Calculated properties

1. NaBr2 (R-3m, rhombohedral): r2SCAN magnetic moment per atom 0.00 μ_B/atom